We ran PBEsol on GaAlN$_{2}$ (P3m1) (uniaxial strain ε = +3% along [0001]) and found that its calculated E$_{g}$^dir is 2.543 eV.